compound	symmetry	system	method	remark	mean density of states in a window of roughly ±0.2 eV centred on EF [states/eV per atom]	highest spin magnetic moment among all atomic sites [Bohr magnetons]	maximum on-site orbital magnetic moment (absolute value) [Bohr magnetons]
orthorhombic TiFe2Co2Au intermetallic	Imm2	ε_biax = +2% in the (001) plane	PBEsol+SOC	doubtful	0.807	2.367	0.054